Simulation summary

0.5 ML O(3-fold hollow)/W(110)-(2×1), adsorbed product of the step InMe3 → InMe2* + Me*, adsorption density 0.88 nm⁻² by r²SCAN on r²SCAN+rVV10 geometries (remark: the product may have lower forms) -> work function with the adsorbate 4.53 eV
amorphous In-Ga-Zn oxide (In:Ga:Zn = 2:1:2), In atom (neighbours O at 2.06, 2.08, 2.10, 2.15 and 2.26 Å; nearest metal Zn at 3.05 Å; 2.67 Å from the defect) at interstitial H (charge +1; as a hydroxyl; nearest metals Zn at 2.5 Å, In at 2.6 Å, In at 2.7 Å, Zn at 2.9 Å and In at 3.1 Å) by r²SCAN ΔSCF (remark: not checked against measurements; a learned potential made the glass; without the cell's charged background, about 0.2 eV higher per unit of positive charge) -> core-level In 3d binding-energy shift (relative to its element's mean in the defect-free film) 0.14 eV
4H-silicon carbide, silicon-site magnesium adjacent to an interstitial fluorine atom, 4H polytype, charge -1, on the Si site with 4 C at 1.88 to 1.89 Å, atom: Mg with 1 F at 1.77 Å, 4 C at 2.02 to 2.32 Å and 3 Si at 2.57 to 2.59 Å, part of the defect by r²SCAN ΔSCF (remark: such values missed their lab check, which had only other elements; the frozen core may make Mg's shifts 10 to 20% too large) -> core-level Mg 2p binding-energy shift (relative to Mg on Si's site at charge -2) 0.92 eV, initial-state part of the Mg 2p shift (relative to Mg on Si's site at charge -2) 0.86 eV, final-state (screening) part of the Mg 2p shift (relative to Mg on Si's site at charge -2) 0.06 eV
structurally amorphous Co50W50, MQ model, ferromagnetic initialisation, without lattice vibrations, both spin channels conducting in parallel by PBEsol + Kubo-Greenwood (remark: this method missed its lab check on glasses; spin mixing could raise it; a learned potential made the glass) -> residual resistivity 123 μΩ cm